Computed values

We ran rev-vdW-DF2 on solid La(thd)3(bipy) (molecular solid in P1̄, primitive cell of 2 formula units, assumed to pack like the corresponding dysprosium compound) and found that its mean La-O bond length is 2.457 Å, its mean La-N bond length is 2.737 Å, its shortest intermolecular H-H contact is 2.04 Å, its shortest intermolecular C-H contact is 2.75 Å, its shortest intermolecular O-H contact is 2.53 Å and its shortest intermolecular La-C contact is 4.26 Å.